wurtzite ZnS doped with 50% Mg on the cation sites, stress-free, Zn24Mg24S48 SQS supercell, one configuration by r²SCAN+rVV10 (remark: not checked against measurements) -> static dielectric constant in the c-plane, strain-clamped 7.19, static dielectric constant along c at fixed strain 7.66, electronic dielectric constant in the basal plane 4.52, high-frequency dielectric constant parallel to the c axis 4.61